Computed values

Task: estimate the PBEsol result for NbTiCN (space group I-4m2, no. 119).
Answer: ΔEf -1.2 eV/atom

Task: estimate the PBEsol result for the (100) face of GeSi5 (space group Imm2, no. 44) (H-passivated thin film, t = 7.8 Å).
Answer: electron affinity χ 3.6 eV